Crystal, Symmetry, System, Functional, Remark, Result
α-quartz SiO2, -, "Si-site Yb (Yb_Si), 1 in 9", DFT-PBEsol, -, lattice constant a 5.232 Å; cell length c 5.546 Å; average distance from the dopant site to its 4 nearest neighbors 2.051 Å; relative change in volume per atom 8.593 %
tetragonal Ba-Pd-In-Sn compound BaPdInSn2(100) surface, I4mm, 7.3 Å film, HISS, doubtful: it includes the strain energy of another functional's geometry, specific surface energy 0.70 J/m²